Computed values

PBEsol run on Ga4AsBi3 in R3m finished: volume per atom = 29.4 Å3/atom
r2SCAN run on UCo2Ni2In in Pm, No. 6 finished: volume per atom = 13.8 Å3/atom
r2SCAN run on PbSr4O5 in C2/m, No. 12 finished: volume per atom = 17.3 Å3/atom
PET-MAD-S 1.6 (machine-learned potential) run on IrCu3Al3 in R3m, No. 160 finished: heat of formation = -0.12 eV/atom
r2SCAN run on TiCo6Ge6 in P6/mmm, -2% uniaxial strain along [11-20] finished: volume per atom = 12.5 Å3/atom
PET-OMAD-S (machine-learned potential) run on Mg3ZnSTeSe2 in Amm2, No. 38 finished: bulk modulus B0 = 47 GPa
r2SCAN+SOC run on TaNi in Pm-3m, No. 221, cell parameters taken from TaCu finished: magnetic moment = 0.40 μ_B/atom
HSE12s run on Cs2LiLuI6 in Fm-3m, No. 225 finished: theoretical energy gap = 4.35 eV
LDA run on TiCuAgF8 in P3m1, No. 156, at 16 GPa finished: theoretical energy gap = 0.00 eV
HSEsol run on HfMoSeTe3 in P-6m2, No. 187 finished: DOS within ~0.4 eV of EF = 0.213 states/eV per atom
r2SCAN+D3(BJ) run on C8H32N4O16P4 in I-4, No. 82, at 1 GPa finished: frequency of the lowest Γ-point optical mode (negative values denote imaginary frequencies) = 51.50 cm^-1
rVV10 run on C12H4P2Se2 in P-1, No. 2, at 2 GPa finished: volume per atom = 12.7 Å3/atom
PBEsol run on Na2NiO3 in C2/m, No. 12 finished: mass per unit volume = 4.194 g cm⁻³, mean nearest-neighbour (NN) spacing = 2.016 Å, a-axis length = 5.146 Å, b = 8.925 Å, c = 5.555 Å, lattice parameter β (conventional cell) = 108.6 degrees
PET-OMAD-S (machine-learned potential) run on Pd7Al in I4/mmm, No. 139 finished: bulk modulus B0 = 187 GPa
MACE-MPA-0 (machine-learned potential) run on Zr2Ni2GeSb in I-42d, No. 122 (remark: without LO-TO splitting) finished: top zone-centre optical mode = 257 cm^-1
MGGAC run on WVSTe3 in P3m1, No. 156, AFM, alternating (0001) planes finished: magnetic moment = 0.00 μ_B/atom
r2SCAN run on FeCo9Ni2 in P3m1, No. 156 finished: volume per atom = 10.7 Å3/atom
HSE06 run on MgRuNi2C in P4/mmm, No. 123 finished: heat of formation = -0.20 eV/atom
PET-OMat-S+D3(BJ) (machine-learned potential) run on TiSn2S3Se3 in R3, No. 146 finished: shear modulus (VRH average) = 18.45 GPa, isotropic Young's modulus in the Voigt–Reuss–Hill (VRH) scheme = 47.41 GPa, C11 = 105.4 GPa, C12 = 39.11 GPa, C13 = 18.39 GPa, C33 = 32.49 GPa
rSCAN run on CsRbZnFeH6 in P3m1, No. 156 finished: theoretical energy gap = 1.80 eV
r2SCAN run on Sr7In3O2 in Cmmm, No. 65 finished: maximum first-shell In–neighbour separation r_max = 3.806 Å
HISS run on FeCoSi in Pnma, -1.2% biaxial strain in the (010) plane finished: magnetic moment = 1.19 μ_B/atom
r2SCAN run on ZrScTi2Ni8Al4 in I4/mmm, No. 139 finished: heat of formation = -0.64 eV/atom
HSE06 run on Sc4CoPd2Zn in R-3m, No. 166 finished: heat of formation = -0.63 eV/atom